Computed values

alpha-quartz SiO2 (space group P3221), Sn on Si's site, charge -1, spin 1/2, about C1 symmetry, nucleus: O with 1 Si at 1.57 Å and 1 Sn at 1.99 Å, 1.99 Å from the atom with the most spin | r²SCAN on HSE06 geometries (remark: a lower, rearranged state exists; in a test radical the isotropic part was over 25% off the all-electron value) | isotropic hyperfine parameter a for ¹⁷O -42.8 MHz | anisotropic part b of the ¹⁷O hyperfine interaction (A∥ = a_iso + 2b) -2.89 MHz